With r²SCAN, we obtain for cubic Th3P4-type Ti3N4 an average volume per atom of 9 A^3/atom. Calculations on Zr3BeB3N in R3m, #160 with r²SCAN yield an average volume per atom of 11 A^3/atom. Calculations on Zn2O(TeO3) in P2_13, #198 with HSE yield an average volume per atom of 14 A^3/atom. With r2SCAN+rVV10, we obtain for Y2BiTe2 in P4/nmm, #129 an average volume per atom of 30 A^3/atom. Calculations on Ge3As2Te6 in R3m with rev-vdW-DF2 yield an average volume per atom of 28 A^3/atom. Calculations on TaNbO2I4 in P1, #1 with r2SCAN+rVV10 yield an average volume per atom of 27 A^3/atom. Calculations on VWO4 in P-1 with HSEsol yield an average volume per atom of 10 A^3/atom. With r²SCAN, we obtain for MgSc2Hf2TiN6 in C2/m, #12 an average volume per atom of 11 A^3/atom. With r²SCAN, we obtain for MgB2C2N2 in P-3m1, #164 an average volume per atom of 7 A^3/atom. With r2SCAN+rVV10, we obtain for (C2H6)(CH4)(AsClF2)·2HF in P1, #1 an average volume per atom of 11 A^3/atom. Calculations on RbReO4 in F-43m with PBE0 yield an average volume per atom of 25 A^3/atom. Calculations on TaVMo2 in Fm-3m, #225 with r²SCAN yield an average volume per atom of 16 A^3/atom. Calculations on Mg2AlVO6 in R3, #146 with r²SCAN yield an average volume per atom of 10 A^3/atom. With r²SCAN, we obtain for La3Os in R-3c, #167 an average volume per atom of 36 A^3/atom. With r2SCAN+rVV10, we obtain for CoWTe4 in P2_1/m, #11 an average volume per atom of 25 A^3/atom. With r²SCAN, we obtain for BeHfO3 in R-3c, #167 an average volume per atom of 10 A^3/atom.